First-principles data

Compound & Space group & System & Theory & Result \\
\hline
NdRuSi & P4/nmm & 99Ru Mössbauer spectrum & DFT (r2SCAN) & Ru Mössbauer isomer shift with respect to ruthenium metal -0.25 mm/s; e²qQ for Ru 0.41 mm/s; main component V_zz of the EFG tensor at Ru 5.25 ×10²¹ V/m²; (V_xx − V_yy)/V_zz at the Ru site 0.00 \\
Pd5Bi & Cmme & - & DFT (r2SCAN) & Im ε_inter at ħω = 3 eV 10; Im ε_inter at ħω = 5 eV 6.4 \\